First-principles data

Q: What does r2SCAN+U give for rhombohedral BaNiC2O6 (R-3, No. 148)?
A: The VB1–VB2 splitting in the spin channel of the VBM is 0.00 eV.

Task: estimate the r2SCAN+U result for Li3Ni2F7 (Cmc21).
Answer: VB1–VB2 splitting in the spin channel of the VBM 0.00 eV